crystal; case; method; workfunction [eV]
ZrTiSi; (001) film, about 7 Å thick (on the ordered crystal's own axes); PBEsol; 3.3
Sn3Ni2RhLa3; slab model of the (10-10) surface, about 13 Å thick (on the ordered crystal's own axes); PBEsol+SOC; 2.8